DFT results

Q: What does PET-MAD-S 1.6 (machine-learned potential) give for a 2D sheet of InGa2Sb3Te9 (remark: doubtful: the cell and its end members may not have kept one structure)?
A: The energy of mixing from InSbTe3 and GaSbTe3 as such sheets is -0.238 meV/atom.